Simulation summary

formula & theory & minimum Sn-O distance to the leaving ligand in the reactant [Å] & longest Sn-O bond length to the leaving ligand in the reactant [Å] & total bond order to the leaving ligand (Wiberg-Mayer analysis) & Bader fragment charge of the leaving ligand before dissociation [e] & non-ZPE-corrected dissociation energy to fragments in their unrelaxed geometries [kJ/mol] \\
\hline
gas-phase reaction Sn(OAc)2 → Sn(OAc) + OAc & PBE0-D3(BJ) & 2.182 & 2.318 & 0.77 & -0.70 & 413 \\